DFT results

CH2(ads) on Ru(0001) at a preadsorbed dmpd coverage of 1.3 nm⁻², 1.59 nm² cell, dmpd: 2,4-dimethylpentadienyl | rev-vdW-DF2 | net Bader charge on the adsorbate: -0.49 e | work function change on adsorption: -0.08 eV | highest harmonic wavenumber of the adsorbate: 2940 cm-1
CH(O)CH2CH2CHCHCH2CH2CH ring adsorbed on Ir(100) | rev-vdW-DF2 (remark: some starts fell apart, so it may be short-lived) | net Bader charge on the adsorbate: -0.62 e | work function change on adsorption (one adsorbate per 1.19 nm²): -1.32 eV | highest harmonic wavenumber of the adsorbate: 2983 cm-1